Computed values

When a slab model of the (010) surface of ordered Sc$_{0.25}$In$_{0.5}$Al$_{0.25}$N (≈8-Å-thick layer, indices in the ordered crystal's lattice basis) is calculated with r2SCAN+SOC, the electron affinity is 3.48 eV.
When a sheet of CrOCl is calculated with GGA-PBE, the electron affinity is 4.49 eV.
We ran GGA-PBE on the monoclinic CuInSeS (010) surface (No. 9) (11.9 Å thin film) and found that its electron affinity is 4.21 eV.
When the wurtzite GaP (11$\bar{2}$0) surface (5.8 Å thin film) is calculated with PBE+D3, the electron affinity is 4.50 eV. In the lab, GaP (cubic, F-43m) shows an electron affinity of 4 eV.